DFT results

gallium zinc oxide (amorphous, 1 Ga per 1 Zn), O atom (bonded to 1 Ga and 3 Zn at 1.83 to 2.09 Å), defect-free, quenched sample 6; DFT (r2SCAN) (remark: such values missed their lab check; a learned potential made the glass); NQCC C_Q for ¹⁷O: -3.34 MHz; quadrupolar asymmetry parameter η_Q: 0.32